DFT results

When Cr on Hf's site in monoclinic HfO2 in P21/c (charge -1, spin 3/2, about C1 symmetry, nucleus: Hf with 7 O at 2.04 to 2.27 Å, 3.29 Å from the atom with the most spin) is calculated with HSE06 (remark: hardly checked against measurements for such a metal; the isotropic part lacks core polarization), the principal component of A(¹⁷⁷Hf) with the smallest absolute value is 3.54 MHz, the principal component of A(¹⁷⁷Hf) with the second-largest magnitude is 3.83 MHz and the largest-magnitude principal value of the ¹⁷⁷Hf hyperfine tensor is 4.32 MHz.